Simulation summary

DD-PBE0 on HSE06 geometries gives a defect pair of a H interstitial and a native O interstitial in m-ZrO2 (charge 0, spin 1/2, about C1 symmetry) (remark: this charge is never the stable one) a total spin population on the H atoms of 0.00 electrons, a total spin population on the O atoms of 1.02 electrons and a total spin population on the Zr atoms of -0.02 electrons.

r²SCAN+rVV10 predicts that HfCl4 on am-HfO2 with a surface OH concentration of 6.7×10¹⁴ cm⁻² (coverage 0.84 per nm², intact) (remark: one small patch, and a learned potential made the glass) has a shortest Cl(adsorbate)-Hf(surface) bond length of 2.75 Å, a shortest Hf(adsorbate)-O(surface) bond length of 2.13 Å, a minimum H-bond length, surface O-H···Cl (H···acceptor distance) of 2.24 Å and a largest Hf-Cl bond length change, adsorbed minus free molecule of 0.207 Å.

rev-vdW-DF2//PBE0-D3(BJ) gives the gas-phase reaction Nb(N(CH3)2)5 → NbH(N(CH3)2)4 + CH3NCH2 (remark: the same calculation in ωB97M-V missed its lab check on main-group barriers; the saddle lies below the separated products) an enthalpy of activation at 298 K for a single step of 142.8 kJ/mol.

transition-state theory on rev-vdW-DF2//r²SCAN+rVV10 predicts that the reaction Hf(NMe2)4 → Hf(NMe2)3* + NMe2* (Hf(NMe2)4 = tetrakis(dimethylamido)hafnium) at a full inhibitor layer of hexanethiol (bound by HexSH → C6H13S* + ½ H2; 6.1 per nm²), less one molecule per cell, on pristine W(110) (1.48 nm² cell, gas at 10 Pa) (remark: not checked against measurements; from a constrained structure, not a true saddle; the final products' energy is unknown; the reference layer relaxed to a lower form; with estimated vibrations) has a log10 of the net rate per site in s⁻¹ at 150 °C, ignoring competing reactions of -87.1, a log10 of the net rate per site in s⁻¹ at 250 °C, ignoring competing reactions of -71.8 and a log10 of the net rate per site in s⁻¹ at 350 °C, ignoring competing reactions of -61.4.

r²SCAN-D4//PBE0-D3(BJ) predicts that the gas-phase reaction SnMe(NMe2)3 → Sn(NMe2)3 + Me has a bond strength as the dissociation enthalpy at T = 298 K of 211.7 kJ/mol.

rev-vdW-DF2 predicts that the cyclo[CH2CH2CH2CH2CH2CH] surface species on rhodium (211) (remark: this method missed its lab check) has a formation energy (reference species: CH4(g), H2(g)) of 3.41 eV.

transition-state theory on optB88-vdW//r²SCAN+rVV10 predicts that the reaction [C4H9O3P]H* + RuCp2 → [C4H9O3P]Ru(C5H5)* + CpH (RuCp2 = bis(cyclopentadienyl)ruthenium) at a full inhibitor layer of butylphosphonic acid (bound by BuPO3H2 → PC4H10O3* + ½ H2; 5.4 per nm²), less one molecule per cell, on bare Cu(111) (1.48 nm² cell, gas at 10 Pa) (remark: not checked against measurements; a higher saddle may lie on the way; from a constrained structure, not a true saddle; the reference layer relaxed to a lower form; with estimated vibrations) has an Arrhenius activation energy of the surface reaction starting from the adsorbed state at 250 °C of 3.20 eV, a log k (base 10, k in s⁻¹) for the surface reaction from the adsorbed state at 250 °C of -18.1, a log10 of the reverse rate constant in s⁻¹ at 250 °C of 3.7 and a log10 of the site-normalised forward rate (s⁻¹) at 250 °C, reverse step neglected of -25.2.

PBEsol (partly with r²SCAN force constants) + T-matrix and Boltzmann transport gives C on O's site in rutile GeO2 (P42/mnm) (neutral, 1e20 defects/cm³, 300 K, relaxation-time approximation) (remark: the same calculation in r2SCAN missed its lab check; the change in the bonds probably reaches beyond the atoms calculated) a phonon frequency at 50% cumulative lattice thermal conductivity of 3.9 THz and a phonon mean free path at 50% cumulative thermal conductivity of 56 nm.